DFT results

Within DFT (r2SCAN), C on Al's site next to interstitial H in α-Al2O3 (R-3c) (charge +2, C1 symmetry, atom: the defect's H, with 1 O as neighbours) (remark: may depend on the cell's size and k-points) is found to have an on-site IFC along the stiffest principal axis (rest of the lattice fixed) of 28.9 eV/Å², a second-largest eigenvalue of the single-atom Hessian (all other atoms frozen) of 6.13 eV/Å², a lowest eigenvalue of the single-atom Hessian (all other atoms frozen) of 4.44 eV/Å² and a harmonic ZPE(H) − ZPE(D) of 92 meV.